| Formula | Symmetry | Case | Theory | Shortest N-Al distance [Å] | Shortest N-V distance [Å] | Distance of N from the nearest ideal Al site [Å] | Length of N's hop [Å] |
|---|---|---|---|---|---|---|---|
| V2AlC | P63/mmc | N migration by the interstitial mechanism, at the highest saddle for diffusion within the (001) plane, N next to 2 Al and 1 V | r2SCAN | 1.84 | 1.88 | 1.55 | 1.90 |